Calculated properties

the gas-phase electron-impact dissociative ionization MoO2(NH2)2 + e⁻ → O⁺ + MoO(NH2)2 + 2e⁻ was studied in r2SCAN-D4//ωB97X-D3(BJ) (remark: not checked against measurements; a ground state's spin is unsure), where its thermochemical threshold at 0 K equals 20.81 eV.
the gas-phase ion-pair formation e⁻ + MgH(OH) → MgH⁺ + OH⁻ + e⁻ was studied in B2GP-PLYP-D3(BJ)//ωB97X-D3(BJ) (remark: not checked against measurements), where its thermochemical threshold at 0 K equals 9.96 eV.